Computed values

AuNiPdSn (P3m1), (11-20) surface, 6.0 Å film by DFT (PBEsol) (remark: doubtful: the cells may differ in a second way, such as a distortion that only some of them made, so their differences needn't come from the stated change) → work function 4.6 eV
MoO₂ (molybdenum(IV) oxide) (Fd-3m), (001) face, 6.1 Å thin film by r2SCAN+rVV10 → work function 5.1 eV [experiment: MoO2 (P21/c): work function = 5.9 eV (photoemission spectroscopy)]
ordered Ta₀.₅Nb₀.₅C(11-20) surface (P-6m2), 5.5 Å thin film by DFT (LDA) (remark: doubtful) → work function 4.3 eV
Ta₂Ga₃(100) surface (P4/m), 9.5 Å thin film by DFT (PBEsol) → work function 4.3 eV
AuCd(11-20) surface (P-6m2), 6.1 Å thin film by DFT (PBEsol) → work function 4.2 eV
CaPd₂As₂(100) surface (I4/mmm), 4.3 Å thin film by DFT (PBEsol) → work function 4.2 eV
CoCuGaAs (Pmn21), (010) surface, 17.3 Å film by DFT (PBE) → work function 4.4 eV
RhGe (Pnma), (001) surface, 16.1 Å film by DFT (PBE) → work function 4.5 eV
Fe (elemental iron) (Fm-3m), (001) face, 8.5 Å thin film by DFT (LDA) (remark: doubtful) → work function 5.2 eV [experiment: Fe (Im-3m): work function = 4.4 eV ((001) face, approximate value)]
TaCu(11-20) surface (R-3m), 5.5 Å thin film by DFT (PBEsol) → work function 3.7 eV
AuCu₂Sn₃(100) surface (C2/m), 10.9 Å thin film by DFT (LDA) → work function 4.4 eV
LiAg(10-10) surface (P6₃/mmc), 7.6 Å thin film by PW91 → work function 3.2 eV
TiSnS₂Se₂ (P2/m), freestanding sheet, 2 ML by DFT (LDA) → work function 6.1 eV
TiSnSe₄ (P2/m), freestanding sheet, thickness 1 layer by rVV10 → work function 5.7 eV
PdTeSe (P3m1), (11-20) surface, 9.8 Å film by DFT (LDA) → work function 4.9 eV
MoC (molybdenum monocarbide) (F-43m), (110) face, 8.2 Å thin film by DFT (PBE) → work function 4.9 eV [experiment: MoC (phase not stated): work function = 3.8 eV]
NbSiC₂(11-20) surface (R3m), 4.8 Å thin film by DFT (PBE) → work function 4.2 eV
D019 Mg₀.₂₅Cd₀.₇₅(0001) surface, 5.1 Å thin film by DFT (r2SCAN) → work function 3.9 eV
hcp elemental magnesium(0001) surface, 20.6 Å thin film by DFT (PBEsol) → work function 3.7 eV [experiment: work function = 3.86 eV (hcp, (0001) face)]
fcc calcium metal(110) surface (Fm-3m), 7.8 Å thin film by PBE+D3(BJ) → work function 2.8 eV [experiment: Ca (Fm-3m): work function = 2.9 eV (photoelectric, photocathode table)]
TaW2CN2 (Amm2), (010) surface, 13.2 Å film by r2SCAN+rVV10 → work function 4.8 eV
beta-brass (CuZn) (Pm-3m), (110) surface, 10.3 Å film by DFT (PBEsol) → work function 4.8 eV
CSi₂(100) surface (Imma), 7.7 Å thin film by DFT (PBEsol) → work function 4.5 eV
L10 AuCu(110) surface (P4/mmm), 16.0 Å thin film by DFT (PBE) → work function 5.0 eV